At the DFT-r2SCAN level, TmZnSn2 in P4/nmm, No. 129 shows an E_f of -0.4 eV/atom.